Simulation summary

TaNbO<sub>2</sub>Br<sub>4</sub>I<sub>2</sub> (Cm, #8) | r2SCAN+D3(BJ) (remark: without LO-TO splitting) | highest zone-center phonon frequency: 413 cm⁻¹
Hf<sub>4</sub>CuZn (P4/mmm, #123) | r²SCAN (remark: without LO-TO splitting) | highest zone-center phonon frequency: 173 cm⁻¹
IrCuZnGa (I-4m2, #119) | PET-OMAD-S (machine-learned potential) (remark: without LO-TO splitting) | highest zone-center phonon frequency: 212 cm⁻¹
gamma-H4NBr (P4/nmm), +0.75% uniaxial strain along [100] | PET-OMAD-S+D3(BJ) (machine-learned potential) (remark: without LO-TO splitting) | highest zone-center phonon frequency: 3108 cm⁻¹ [measured: unstrained H4NBr (phase II, disordered cubic (CsCl type), P-43m): highest zone-centre phonon = 3135 cm⁻¹ (single crystal, 300 K, F2 N-H stretch (nu3), highest Raman-active fundamental, Raman scattering)]